[PBEsol] L21 NbRu₂Al, (110) facet, 8.7 Å film (remark: doubtful: it includes the strain energy of another functional's geometry): γ_surf = 2.8 J/m²
[revPBE] Fe2 Ni1 (P-3m1, No. 164), (0001) facet, 12.1 Å film (remark: doubtful: it includes the strain energy of another functional's geometry): γ_surf = 1.9 J/m²
[PET-OMat-S (machine-learned potential)] tin(II) sulfide (SnS) (Pnma, No. 62), (010) facet, 4.0 Å film: γ_surf = 0.2 J/m²
[PET-OMAD-S (machine-learned potential)] ordered Sc₀.₇₅In₀.₂₅N (R-3m, No. 166), (11-20) facet, 8.1 Å film: γ_surf = 2.5 J/m²
[PBEsol] Cu2 Ni1 Sn1 (Pmn2₁, No. 31), (100) facet, 6.4 Å film: γ_surf = 1.3 J/m²
[PBEsol] Ta3Ge5Si (C2), (001) surface, 6.8 Å film (remark: doubtful: it includes the strain energy of another functional's geometry): γ_surf = 2.0 J/m²
[optB88-vdW] C1 Ge2 Si2 Sn1 (Imm2, No. 44), (100) facet, 7.2 Å film (remark: doubtful: it includes the strain energy of another functional's geometry): γ_surf = 0.9 J/m²
[r2SCAN] Ge3 Ir1 La1 (I4mm, No. 107), (100) facet, 6.7 Å film (remark: doubtful: it includes the strain energy of another functional's geometry): γ_surf = 1.1 J/m²